DFT results

the reaction Mo(PhEt)* + O* → Mo(cyclo[C(CHCH3)CHCHCHCHCH])* + OH* on Mo(110) (PhEt: ethylbenzene) was studied in rev-vdW-DF2 (remark: this method missed its lab check), where its energy barrier measured from the isolated adsorbed reactants equals 1.24 eV.

the reaction Ir(CH2CHCH2)(CO)3* + O* → Ir(CH2CHCH2)(CO)2* + CO2* on Ir(111) was studied in r2SCAN+rVV10//rev-vdW-DF2 (remark: the same calculation in rev-vdW-DF2 missed its lab check; a bond is so stretched that an adsorbate may be little more than its pieces; a ligand is bound by another atom than usual; a lower path, on which other bonds change too, may exist; only an estimate, as no saddle converged; further bonds break past the saddle), where its energy barrier measured from the isolated adsorbed reactants equals 1.19 eV.

CH3C* + O* → CH2C* + OH* on Ru(10-11) was studied in optB88-vdW//rev-vdW-DF2 (remark: the same calculation in rev-vdW-DF2 missed its lab check), where its energy barrier measured from the isolated adsorbed reactants equals 1.51 eV.

Within RPBE//rev-vdW-DF2, the reaction CH2CHCCH2* + O* → CH2CCHCH* + OH* on Rh(111) is found to have an energy barrier measured from the isolated adsorbed reactants of 1.60 eV.